L12 CrPt3 (Pm-3m), Ta substituting for Cr, 1 in 8 / r²SCAN / lattice constant a: 3.907 Å / mean distance from the doped site to its 12 nearest neighbours: 2.753 Å / change in volume per atom: 0.968 %
Mg2CrFeAl2O8 (Imm2) / optPBE-vdW (remark: not the ground state) / density of states within about 0.4 eV of the Fermi level: 0.363 states/eV per atom / spin polarisation near the Fermi level: -5.97 % / largest spin moment on one atom: 3.820 μB
Rb$_{4}$CdP$_{2}$ (R$\bar{3}$m) / r²SCAN / elastic constant C33: 36.25 GPa / elastic constant C44: 4.70 GPa / Poisson's ratio (Hill average): 0.302 / longitudinal speed of sound in a polycrystal: 2.893 km/s / transverse speed of sound in a polycrystal: 1.539 km/s / elastic Debye temperature: 149.0 K
Cu$_{5}$GaAl$_{2}$ (I4/mmm), (100)-oriented surface, 4.2 Å slab / PET-OMAD-S (machine-learned potential) / surface energy: 1.1 J/m2
CuAsTe$_{3}$ (Cmc2$_{1}$) / r²SCAN / lattice constant a: 4.259 Å / lattice constant b: 18.91 Å / lattice constant c: 7.049 Å / density: 6.097 g/cm³ / mean distance to the nearest neighbour: 2.655 Å / shortest distance between two atoms: 2.553 Å
Ag$_{2}$Te$_{3}$Mo$_{3}$O$_{16}$ (C2), neutral native Te interstitial (Te$_{i}$), periodic cell with 24 atoms / r²SCAN / net spin moment of the cell: 4 μB
TaCuGe2 (P4/nmm), neutral Ta vacancy, 32-atom cell / HSE / density of states within about 0.4 eV of the Fermi level: 0.210 states/eV per atom
IrCu$_{3}$ (R$\bar{3}$m), (11$\bar{2}$0)-oriented surface, 5.2 Å slab / GGA-PBEsol / surface energy: 2.4 J/m2
CrGe (P6/mmm), (10$\bar{1}$0)-oriented surface, 5.7 Å slab / DFT-LDA (remark: doubtful: it includes the strain energy of another functional's geometry) / surface energy: 2.4 J/m2
Ag3VSe4 (P-43m) / r²SCAN / lattice constant a: 6.162 Å
Ca$_{2}$IrPt$_{3}$Si$_{4}$ (P$\bar{4}$m2) / GGA-PBEsol / density of states within about 0.4 eV of the Fermi level: 0.355 states/eV per atom
Sc$_{3}$PdAg$_{2}$ (P4/mmm), (101)-oriented surface, 9.5 Å slab / GGA-PBEsol / surface energy: 1.5 J/m2
Ga$_{5}$Al$_{3}$N$_{8}$ (Pm), In dopant on a Ga site (InGa) (site 2 of 5), 20% In substitution / HSE / theoretical widest gap near the Fermi level: 3.089 eV / theoretical gap between filled and empty levels: 3.089 eV
RuCu$_{3}$Al$_{8}$ (Pm$\bar{3}$m), Fe dopant on an Al site (FeAl), 1/32 substitution / r2SCAN+rVV10 / substitution energy: 1.5 eV
Y$_{2}$Al$_{3}$Si$_{2}$ (C2/m), (100)-oriented surface, 14.9 Å slab / HSE / density of states within about 0.2 eV of the Fermi level: 0.350 states/eV per atom
Ba$_{2}$MoCrO$_{6}$ (Fm$\bar{3}$m), Sc dopant on a Mo site (ScMo), 1/4 substitution / HSE / density of states within about 0.4 eV of the Fermi level: 0.071 states/eV per atom / spin polarisation near the Fermi level: -99.21 % / net spin moment of the cell: 11 μB / largest spin moment on one atom: 2.557 μB
MnNi$_{2}$Zn (Fm$\bar{3}$m), (110)-oriented surface, 8.0 Å slab / r²SCAN / surface energy: 2.0 J/m2
Hg$_{2}$NbF$_{6}$ (P$\bar{3}$1m), neutral Hg-site vacancy (VHg), periodic cell with 27 atoms / r²SCAN / mean outward shift of the defect site's first shell of neighbours: 0.148 Å / largest shift of a host atom: 0.621 Å
Y$_{4}$In$_{5}$Se$_{3}$ (C2/m) / mBEEF (remark: doubtful: it includes the strain energy of another functional's geometry) / energy of mixing from In3Se and Y3Se in the R-3m structure: -481.1 meV/atom
TiAl$_{3}$ (C2/m), Sc dopant on a Ti site (ScTi), 1/9 substitution / HISS+SOC / density of states within about 0.4 eV of the Fermi level: 0.347 states/eV per atom
In$_{2}$Al$_{6}$AsSb$_{7}$ (P3m1), Ge dopant on an In site (GeIn) (next to 3 As and 1 Sb), 1/6 substitution / HSE (remark: doubtful) / net spin moment of the cell: 0.500 μB / largest spin moment on one atom: 0.053 μB
RuGeSi (P4/nmm), (100)-oriented surface, 10.2 Å slab / HISS+SOC (remark: doubtful: it includes the strain energy of another functional's geometry) / surface energy: 1.5 J/m2
MgRh2 (Fd-3m), Pb substituting for Mg, 6.25% Pb / SG4 / density of states within about 0.4 eV of the Fermi level: 1.093 states/eV per atom
SnPb$_{3}$HgSe$_{5}$ (Cm) / r²SCAN / density: 7.853 g/cm³ / lattice constant b: 4.255 Å / lattice constant c: 10.51 Å / mean distance from Pb to its 6 nearest neighbours: 3.083 Å